Calculated properties

cubic V3Sn(100)/cubic rubidium iodide (100) by r2SCAN+rVV10 → d_min (film–substrate) 2.82 Å, interfacial dipole 1.22 eV
monolayer SnO on W(100) by r2SCAN+rVV10 with HSE06 band edges (remark: the sheet didn't stay whole; this method failed a lab check: a barrier's change between two contacts, against spectra) → n-type Schottky barrier height 1.99 eV, p-type Schottky barrier height 2.00 eV
tetragonal Ti4O5(001)/monoclinic niobium diarsenide (20-1) by r2SCAN+rVV10 → ideal work of separation 1.97 J/m², d_min (film–substrate) 2.51 Å, contact potential difference Φ(Ti4O5) − Φ(NbAs2) -3.02 eV
P-3m1 Ho2O2Se(01-11) on C2/m Ga4GeO8(001) by r2SCAN+rVV10 with HSE06 band edges (remark: 4f levels left out) → hole barrier from Ho2O2Se into Ga4GeO8 3.28 eV, electron barrier from Ga4GeO8 into Ho2O2Se 2.00 eV
stack of two GaTe monolayers by r2SCAN+rVV10 (remark: this method failed a lab check: work of separation) → W_sep 0.228 J/m²
cubic scandium trialuminide (110)/hexagonal YCuO2(11-20) by r2SCAN+rVV10 (remark: this method failed a lab check: work of separation) → ideal work of separation 1.42 J/m²
hexagonal molybdenum disulfide (0001)/hexagonal beryllium oxide (0001)A by r2SCAN+rVV10 → ideal work of separation 0.397 J/m², d_min (film–substrate) 3.03 Å, interfacial dipole -0.0406 eV
4H-SiC covered by Zr0.8Ga0.2O1.63N0.18 by dielectric-dependent PBE0 (remark: a learned potential made the glass) → theoretical E_g,ins 4.85 eV
R3m NiS(02-21) on F-43m LiZnP(110) by r2SCAN+rVV10 (remark: this method failed a lab check: work of separation) → ideal work of separation 1.10 J/m²
cubic neodymium monosulfide (100)/orthorhombic BaB2Se6(001) by r2SCAN+rVV10 with HSE06 band edges (remark: this method failed a lab check: a barrier's change between two metals on one substrate; 4f levels left out) → n-type Schottky barrier height 0.867 eV, p-type Schottky barrier height 1.72 eV
cubic gadolinium gallium garnet (110)/tetragonal AlInAs2(112) [zincblende (110)] by r2SCAN+rVV10 → ideal work of separation 1.19 J/m², d_min (film–substrate) 1.72 Å, interfacial dipole -0.334 eV
GaRu on amorphous ZrO2 by r2SCAN meta-GGA (remark: a learned potential made the glass) → vacuum work function of the electrode cleaved from the insulator 4.31 eV, unrelaxed W_sep 1.14 J/m²